When the gas-phase dissociative ionization e⁻ + HfCp2(OH)2 → HfCp(OH)2⁺ + Cp + 2 e⁻ is calculated with ωB97M-V//ωB97X-D3(BJ) (remark: not checked against measurements), the minimum energy thermochemically required for the reaction at 0 K is 9.55 eV.

We ran ωB97M-V//ωB97X-D3(BJ) on the gas-phase dissociative electron attachment e⁻ + TaCl3(OEt) → TaCl3 + OEt⁻ (remark: not checked against measurements; a ground state's spin is unsure; spin-contaminated) and found that its minimum energy thermochemically required for the reaction at 0 K is 2.87 eV.

When a substitutional Mg impurity neighboring H at an interstitial site in cubic diamond (C) (charge -1, atom: C with 3 C at 1.46 to 1.53 Å and 1 Mg at 1.78 Å, 1.8 Å from the defect) is calculated with r²SCAN ΔSCF (remark: such values missed their lab check), the C 1s XPS chemical shift relative to the defect-free host is -3.87 eV, the initial-state contribution to the C 1s core-level shift relative to the perfect crystal is -3.96 eV and the final-state term of the C 1s CLS (referenced to the defect-free bulk) is 0.09 eV.

We ran r²SCAN+rVV10 on Ge-substituted HfO2 (monoclinic, P21/c) with a Ge cation fraction of 18.8% (no applied stress, one SQS realization with cell contents Hf26Ge6O64) (remark: the monoclinic phase is strongly distorted) and found that its ⟨Z*⟩ of Ge is 4.23 e, its ⟨Z*⟩ of Hf is 5.11 e and its ⟨Z*⟩ of O is -2.47 e.

We ran r2SCAN on an O atom (bonded to 3 In; 2.93 Å from the defect) at an O vacancy holding one H (charge +1; as H on metal; the missing O was bonded to 3 In and 1 Ga; nearest metals Ga at 1.8 Å, In at 2.4 Å, In at 2.5 Å, In at 2.5 Å and Ga at 3.6 Å) in amorphous indium gallium zinc oxide with an atomic ratio of In:Ga:Zn = 2:1:2 (remark: not checked against measurements; a learned potential made the glass; without the cell's charged background, about 0.2 eV higher per unit of positive charge; with the core hole its sign may differ) and found that its initial-state O 1s binding energy relative to the average for oxygen in the defect-free film is 0.07 eV and its initial-state oxygen 1s core-electron binding energy minus that of the same atom without the defect is 0.23 eV.

We ran r2SCAN on the 72 Ga atoms in amorphous Ga2O3 (pristine structure from quench run 4) (remark: not checked against measurements; a learned potential made the glass) and found that its standard deviation of per-atom Ga 1s binding-energy shifts in the initial-state approximation is 0.23 eV, its minimum minus mean Ga 1s binding energy in the initial-state approximation is -0.51 eV and its largest upward shift of the Ga 1s core-level binding energy from its site-averaged value (initial-state model) is 0.54 eV.

We ran r²SCAN+rVV10 on the reaction NH2* + BuSH → SBu* + NH3 (BuSH = butanethiol) on aminated (001) surface of monoclinic HfO2 with bridging NH2 and OH densities of 3.8 and 3.8 nm⁻², respectively (1.06 nm² of surface per supercell) (remark: not checked against measurements; the slab has a lower form) and found that its final-state energy with products adsorbed, relative to reactants at infinite separation is -0.65 eV, its overall reaction energy, separated reactants to separated products is -0.08 eV, its ΔE, separated reactants → separated products, annealed surface is -0.25 eV and its desorption energy E_des of the gas-phase product is 0.56 eV.

When the reaction H2* + F* → HF* + H* on Al/Ir-terminated IrAl(110) is calculated with RPBE//rev-vdW-DF2 (remark: only an estimate, as no saddle converged), the activation barrier with respect to the separately adsorbed reactants is 0.05 eV.

We ran r²SCAN+rVV10 on sub-stoichiometric tetragonal ZrO2 (P42/nmc) with 3.12% uncompensated vacancies on O sites (Zr32O62 cell, energetically most favorable orientation of this phase when held to the polar phase's (001) plane at 0% equibiaxial strain) (remark: not checked against measurements) and found that its direction-averaged optical permittivity is 5.53.

We ran LAK on r²SCAN geometries on a Zn atom (bonded to 4 O at 1.96 to 2.10 Å) in amorphous indium gallium zinc oxide with an atomic ratio of In:Ga:Zn = 4:1:1 (pristine structure from quench run 2) (remark: such values missed their lab check; a learned potential made the glass) and found that its ⁶⁷Zn quadrupole coupling constant (C_Q) is 48.0 MHz.

When P21/c monoclinic Hf0.5Zr0.5O2 with 6.25% La and 6.25% Ga cation-site substitution and 3.12% compensating O-site vacancies (no applied stress, one SQS realization with cell contents Hf14Zr14La2Ga2O62) is calculated with r²SCAN+rVV10, the average clamped static dielectric constant is 21.6, the smallest principal component of the clamped static dielectric tensor is 17.6, the middle principal static relative permittivity at fixed strain is 22.7 and the maximum principal value of the clamped static dielectric tensor (constant strain) is 24.6.

When monoclinic (P21/c) ZrO2 with La on 12.5% of the cation sites, Ge on 6.25% of the cation sites and compensating vacancies on 3.12% of the O sites (stress-free, one quasi-random Zr26La4Ge2O62 cell) is calculated with r²SCAN+rVV10 (remark: not checked against measurements), the isotropic aggregate bulk modulus, (KV + KR)/2 is 135 GPa and the isotropic aggregate shear modulus, (GV + GR)/2 is 77 GPa.

When gaseous Ru(CO)2(NMe3) (name: dicarbonyl(trimethylamine)ruthenium) is calculated with ωB97M-V//ωB97X-D3(BJ) (remark: not checked against measurements), the AIE (cation rearranges) is 6.07 eV.

When a Ga atom (neighbours O at 1.83, 1.85, 1.86 and 1.92 Å; nearest metal Zn at 2.93 Å; 6.03 Å from the defect) at an O vacancy holding one H (charge 0; as H on metal; the missing O was bonded to 3 Ga; nearest metals Ga at 1.8 Å, Ga at 1.9 Å, Ga at 2.3 Å, Zn at 3.1 Å and Zn at 3.2 Å) in amorphous Ga-Zn oxide (Ga:Zn = 1:1) is calculated with r2SCAN (remark: a learned potential made the glass; this form is never the stable one in HSE06), the l = 0 component of the spin population in the atom's PAW augmentation sphere is -0.001 electrons, the on-site p spin magnetisation within the PAW radius is -0.002 electrons and the d-projected spin population within the atomic PAW sphere is 0.000 electrons.

We ran ωB97M-V/SMD//B3LYP-D4 on the second transition state in the aqueous oxidation of the In-P bond of In(OH)2(H2O)-PH2 (a cluster model of InP) by HO2⁻ (3 further explicit waters, etchant at 1 mol/L, multistep oxidation; at this point: In-O forms) and found that its Wiberg bond index of the In–P bond to the leaving group is 0.66, its charge of the central In in Knizia's intrinsic atomic orbital scheme is 1.34 e, its IAO charge on the leaving P is 0.84 e and its forming-bond In–O Wiberg index is 0.08.

When the gas-phase reaction MoF6 + CH3OH → Mo(CH3O)F5 + HF is calculated with ωB97X-D3(BJ), the Mo–F interatomic distance for the bond that reacts in the first reactant is 1.82 angstrom, the MBO of the reacting Mo–F bond in reactant 1 is 0.97, the Hirshfeld atomic charge on molybdenum in reactant 1 is 1.15 e, the H–O bond length (reacting bond, second reactant) is 0.96 angstrom and the second-reactant Mayer bond order for the H–O bond that undergoes reaction is 0.98.

When a substrate-free ultrathin film of anatase-type TiO2 (parent space group I41/amd, (101) orientation, 6 cation layers) (bare surfaces) is calculated with one-shot HSE06 on r²SCAN+rVV10 orbitals and geometries (remark: this method missed its lab check; the k-mesh can miss a band edge), the bulk-referenced ionization potential (average of the two surfaces) is 8.43 eV.

We ran HSE06-D3(BJ)//r²SCAN+rVV10 on the etch step (*N)3SiF + HF(g) → (*N)2SiF2 + *NH (HF breaking the Si-N back bond) on non-crystalline Si3N4 with surface concentrations [NH2] = 4.3 nm⁻² and [NH] = 4.3 nm⁻² (fourfold-coordinated Si, initially 1.61 Å from F and 1.74/1.74/1.75 Å from its N neighbors, 1.75 Å bond dissociates, 1.16 nm² simulation cell) (remark: one patch of a glass that a learned potential made; one site of one small amorphous model; the surface is metastable, as it has a lower form) and found that its theoretical electronic band gap of the thin slab prior to the step, with surface states included is 4.51 eV, its highest occupied level of the slab relative to the vacuum level before reaction is -5.37 eV and its E_LUMO (slab, before reaction, vs. vacuum) is -0.86 eV.

We ran r²SCAN+rVV10 on the reaction Hf(NMe2)4 → Hf(NMe2)3* + NMe2* (Hf(NMe2)4 = tetrakis(dimethylamido)hafnium) at a full inhibitor layer of ethanol (bound by EtOH → C2H5O* + ½ H2; 5.9 per nm²) on Mo(110) (clean surface) (1.54 nm² of surface per supercell) and found that its Hf–N distance between the reacting atoms in the transition state is 3.19 angstrom and its N–Mo distance between the reacting atoms in the transition state is 2.33 angstrom.

We ran HSE06 (partly with r²SCAN force constants) + T-matrix and Boltzmann transport on Mg substituting for Al in α-Al2O3 (R-3c, no. 167) (charge state -1, free-carrier scattering neglected, defect concentration 1 × 10²⁰ cm⁻³, directionally averaged) (remark: the same calculation in r2SCAN missed its lab check on dopants that give free carriers; the defect's scattering is probably a little low) and found that its kL (T = 300 K, boundary scattering length 20 nm) is 12.4 W/m-K, its kL (T = 300 K, boundary scattering length 100 nm) is 20.7 W/m-K and its kL (T = 300 K, boundary scattering length 1000 nm) is 30.5 W/m-K.

When SiI2 on Si-terminated NbSi2(10-12) is calculated with detailed balance with unit sticking on r²SCAN+rVV10//rev-vdW-DF2 (remark: the same calculation in rev-vdW-DF2 missed its lab check on binding energies; the surface itself rearranges; some starts fell apart, so it may be short-lived), the log10(k_des/s⁻¹) at 200 °C is -12.3, the log10(k_des/s⁻¹) at 300 °C is -7.2 and the log10(k_des/s⁻¹) at 400 °C is -3.6.

When acetic acid adsorbed on dried amorphous SiO2, with strained, exposed Si and 1.4 free OH per nm² (coverage 0.69 per nm², intact) is calculated with RPBE-D3//r²SCAN+rVV10 (remark: the same calculation in r2SCAN+rVV10 missed its lab check; one small patch, and a learned potential made the glass; the surface is metastable, as it has a lower form; at best metastable, as a reacted form is lower in r2SCAN+rVV10), the adsorbate binding energy Eb (more negative = stronger binding) is -1.16 eV.

We ran LDA on Pca2₁ ZrO2 with Si on 6.25% of cation sites, the dopants filling neighbouring cation planes one after another along b (cell and ions relaxed to zero stress, Zr30Si2O64 cell, single-domain state, 1 along the long axis, 3 along P measured from the fluorite phase) (remark: not checked against measurements) and found that its piezoelectric tensor element e33 is -2.51 C m⁻², its piezoelectric tensor element e31 is -1.41 C m⁻², its piezoelectric tensor element e32 is -1.95 C m⁻², its piezoelectric tensor element e15 is -0.14 C m⁻² and its piezoelectric tensor element e24 is 0.95 C m⁻².

We ran ωB97M-V/SMD//B3LYP-D4 on the second intermediate in the aqueous oxidation of the Ge-Si bond of Ge(SiH3)(OH)2-SiH3 (a cluster model of SiGe) by H2O2 with NH3 (3 further explicit waters, etchant at 1 mol/L, its parts already together, multistep oxidation; at this point: with the bond broken and nothing in its place) and found that its charge of the central Ge in Knizia's intrinsic atomic orbital scheme is 0.36 e and its IAO charge on the leaving Si is 1.01 e.